First-principles data

Measurements on MnCO3 (calcite, R-3c) find an ordered moment of 5 μB (for Mn). We ran vdW-DF-C09 on MnCO3 (space group P2/c) (remark: not the ground state) and found that its maximum local spin moment is 4.600 Bohr magnetons.